{"compound": "CaAg2", "space_group": "Imma", "method": "BEEF-vdW", "D(E) averaged from about 0.2 eV below to about 0.2 eV above EF [states/eV per atom]": 0.387}
{"compound": "HfCoNiSi3", "space_group": "R3m", "system": "at 8 GPa", "method": "r2SCAN", "lowest zone-centre optic mode frequency (negative when imaginary) [cm-1]": 121.3}
{"compound": "GeSi5", "space_group": "I-4m2", "method": "r2SCAN", "unit-cell parameter a [Å]": 3.873, "length of lattice vector c [Å]": 16.43, "ρ [g/cm3]": 2.871, "average nearest-neighbor distance [Å]": 2.366}
{"compound": "VMoF6", "space_group": "R-3", "system": "ε_[11-20] = +2.25%, uniaxial", "method": "HISS", "net magnetization [Bohr magnetons per atom]": 0.62}